| Formula | Space group | Case | Functional | Remark | Work function [eV] |
|---|---|---|---|---|---|
| AuAgSn2 | P21/m | (010) surface, 4.3 Å film | HSE06 | doubtful: the k-mesh, or the interpolation on it, may be too coarse | 4.43 |
| Ge$_{9}$C | Cm | (010) facet, d$_{slab}$ = 3.9 Å | PBEsol | - | 4.52 |
| Sc$_{5}$S$_{2}$ | C2/c | (001) facet, d$_{slab}$ = 15.5 Å | HSE12s | - | 3.37 |
| ordered Hf$_{0.5}$Zr$_{0.5}$Ag | P4mm | (110) facet, d$_{slab}$ = 4.8 Å | r2SCAN | - | 4.04 |
| Pt$_{4}$Cu$_{3}$Al | C2/m | (100) facet, d$_{slab}$ = 9.9 Å | HSE06 | - | 4.96 |
| Ti2MnTe6 | C2/m | sheet, 1 layer | HISS | doubtful: this k-mesh is coarse for a metal | 5.15 |
| NiS$_{2}$ | Pnnm | (100) facet, d$_{slab}$ = 9.0 Å | PBEsol | - | 5.18 |
| NbW$_{2}$Mo$_{8}$ | C2/m | (100) facet, d$_{slab}$ = 11.2 Å | r2SCAN | - | 3.91 |
| W$_{2}$N$_{3}$ | P6$_{3}$/mmc | 2D sheet, 1L | r²SCAN+rVV10 | - | 7.23 |
| Fe$_{3}$Co | P4/nmm | (100) facet, d$_{slab}$ = 8.4 Å | HSE06 | - | 3.47 |
| MgSc2Ir | P4/mmm | (110) surface, 4.4 Å film | HSE03 | - | 3.42 |
| Cs$_{3}$Rb$_{2}$CuSb$_{2}$ | R-3m | (10-10) facet, d$_{slab}$ = 9.0 Å | mBEEF | - | 1.74 |
| CaLaCuGa | F-43m | (110) facet, d$_{slab}$ = 5.1 Å | r²SCAN+SOC | - | 3.02 |
| Ta$_{5}$Sb$_{4}$ | I4/m | (001) facet, d$_{slab}$ = 5.3 Å | PBEsol | - | 4.47 |
| Zr$_{3}$Ga$_{7}$ | C2/m | (100) facet, d$_{slab}$ = 15.0 Å | r2SCAN | - | 3.95 |
| ordered Mg$_{0.5}$Zn$_{0.5}$Pd | P4/mmm | (110) facet, d$_{slab}$ = 6.2 Å | r2SCAN | - | 4.21 |
| Ca$_{4}$Pt$_{3}$Ag | R-3m | (10-10) facet, d$_{slab}$ = 4.3 Å | HSE06 | - | 2.74 |
| NbTi$_{2}$SiC$_{4}$ | P3m1 | (11-20) facet, d$_{slab}$ = 8.1 Å | HSE06 | - | 3.45 |
| SnSe$_{2}$ | - | Bi dopant on a Se site (BiSe) in a sheet, 1 in every 24 substituted | r2SCAN | doubtful | 5.77 |
| Y2CuGa | Fm-3m | (110) surface, 7.4 Å film | mBEEF | - | 3.73 |
| Sc$_{4}$TiO$_{4}$Se$_{4}$ | C2/m | (001) facet, d$_{slab}$ = 16.2 Å | PBEsol | - | 4.98 |
| Ta$_{2}$AlC MAX phase | - | (11-20) facet, d$_{slab}$ = 7.7 Å | vdW-DF3-opt1 | - | 4.06 |
| BaBi$_{5}$ | Immm | (100) facet, d$_{slab}$ = 10.1 Å | r²SCAN+SOC | - | 3.48 |
| ScPtPdIn | F-43m | (110) facet, d$_{slab}$ = 4.6 Å | PBEsol | - | 3.92 |